First-principles data

We ran DFT-r2SCAN on an interfacial Si dangling bond (O₂Si back-bonds) at the Si(001)/SiO2 interface, structural model 2 (0.9 Å into the amorphous SiO2 from interface 1) (remark: one site in one model; one charge is only metastable; a nearby site is lower; a lower state of another sort isn't counted; the same calculation in HSE06 missed its lab check) and found that its Fermi energy relative to the Si VBM at which charge states 0 and -1 are equally stable is 1.05 eV. When an O vacancy with added NH near the interface of Si4O5N2 on Si(001) (0.3 Å into the amorphous Si4O5N2 from interface 1) is calculated with DFT-r2SCAN (remark: one site in one model; one charge is only metastable; the passivant doesn't stay bonded at the defect; its rebonding leaves an atom further out short of a bond; the same calculation in HSE06 missed its lab check), the Fermi energy relative to the Si VBM at which charge states 0 and -2 are equally stable is 2.06 eV and the Fermi energy relative to the Si VBM at which charge states -1 and -2 are equally stable is 0.81 eV.